According to MS-PBEl, the (100) SrPt2CuGa surface in I-4m2, tetragonal (8.3 Å thick film) has a DOS near EF (about ±0.2 eV) of 0.476 states/eV per atom.
At the rVV10+SOC level, the (110) TiAuAl surface in I4mm, tetragonal (4.1 Å thick film) shows a DOS near EF (about ±0.2 eV) of 1.434 states/eV per atom.
At the r2SCAN+SOC level, the (100) Ag4Zn surface in C2/m, monoclinic (9.5 Å thick film) shows a DOS near EF (about ±0.2 eV) of 0.284 states/eV per atom.
At the LDA level, the (110) Sc2Hf2N3 surface in C2/m, monoclinic (9.1 Å thick film) shows a DOS near EF (about ±0.2 eV) of 0.608 states/eV per atom.
According to PBEsol, YScInAl in F-43m, cubic has a DOS near EF (about ±0.2 eV) of 0.456 states/eV per atom, a Hill-averaged shear modulus GH of 27.53 GPa, a Young's modulus E in the Hill approximation of 73.12 GPa, a second-order elastic constant C11 of 80.07 GPa, a second-order elastic constant C12 of 66.19 GPa and a second-order elastic constant C44 of 62.36 GPa.
According to SG4, the (001) surface of CuIn4 in P4/nbm (11.5 Å film) has a DOS near EF (about ±0.2 eV) of 0.488 states/eV per atom.
According to PBEsol, a (100)-cut slab of Pt8Al (slab thickness ca. 8 Å, Miller indices {110} in the underlying cubic lattice, Cu substitution at the outermost Pt positions) has a DOS near EF (about ±0.2 eV) of 0.577 states/eV per atom.
According to HSE06, the (100) SrMgGaGe2 surface in I-4m2, tetragonal (4.3 Å thick film) has a DOS near EF (about ±0.2 eV) of 0.695 states/eV per atom.
According to HSE06, the (100) surface of Sr2In3Bi2 in C2/m (16.8 Å film) has a DOS near EF (about ±0.2 eV) of 0.351 states/eV per atom.
At the PBEsol level, the (001) surface of PtCu2 in I41/amd (11.1 Å film) shows a DOS near EF (about ±0.2 eV) of 0.480 states/eV per atom.
According to HSE06, the (010) RhNiCu2 surface in C2/m, monoclinic (3.8 Å thick film) has a DOS near EF (about ±0.2 eV) of 0.237 states/eV per atom, a near-EF spin polarization of 6.00 % and a maximum local spin moment of 1.339 Bohr magnetons.
According to HSE06, Ti3SiO in Cmcm, orthorhombic has a DOS near EF (about ±0.2 eV) of 0.288 states/eV per atom.
According to PBEsol, the (100) W3Al8 surface in C2/m, monoclinic (8.9 Å thick film) has a DOS near EF (about ±0.2 eV) of 0.597 states/eV per atom.
According to WC, the (10-10) surface of Ba6Pt2Au in P-31m (13.7 Å film) has a DOS near EF (about ±0.2 eV) of 0.599 states/eV per atom.
At the PBEsol level, MnFe2PdNi2 in P4mm shows a DOS near EF (about ±0.2 eV) of 0.799 states/eV per atom, a near-EF spin polarization of -42.59 %, a Hill-averaged shear modulus GH of 82.80 GPa, a Young's modulus E in the Hill approximation of 215.0 GPa, a second-order elastic constant C11 of 301.5 GPa and a second-order elastic constant C12 of 52.54 GPa.
According to vdW-DF3-opt2, the (010) BaPtBi3 surface in Pmn21, orthorhombic (19.6 Å thick film) has a DOS near EF (about ±0.2 eV) of 0.462 states/eV per atom.
According to r2SCAN+D3(BJ)+SOC, the (100) BaCaSb surface in P4/nmm, tetragonal (12.3 Å thick film) has a DOS near EF (about ±0.2 eV) of 0.973 states/eV per atom.
At the r2SCAN level, the (100) CaFeSn3 surface in I4mm, tetragonal (7.1 Å thick film) (remark: doubtful) shows a DOS near EF (about ±0.2 eV) of 0.619 states/eV per atom and a near-EF spin polarization of -28.09 %.
At the LDA level, TiNbMnRu in P4mm, tetragonal shows a DOS near EF (about ±0.2 eV) of 0.328 states/eV per atom.
At the r2SCAN level, the (100) FeNi4Al surface in C2/m, monoclinic (15.2 Å thick film) shows a DOS near EF (about ±0.2 eV) of 0.717 states/eV per atom, a near-EF spin polarization of -45.96 % and a maximum local spin moment of 3.009 Bohr magnetons.
According to HSE06, the (110) V5Cr3 surface in P4/mmm, tetragonal (10.2 Å thick film) has a DOS near EF (about ±0.2 eV) of 0.638 states/eV per atom.
At the HSE06 level, the (0001) surface of Co3Al4 in R-3m (12.8 Å film) shows a DOS near EF (about ±0.2 eV) of 0.509 states/eV per atom.
At the LDA level, Ta3MoSi2 in Fmm2, orthorhombic shows a DOS near EF (about ±0.2 eV) of 0.799 states/eV per atom.
At the r2SCAN+D3(BJ) level, the (10-10) Y2Pt4InGa surface in P-3m1, trigonal (3.8 Å thick film) (remark: doubtful) shows a DOS near EF (about ±0.2 eV) of 0.553 states/eV per atom.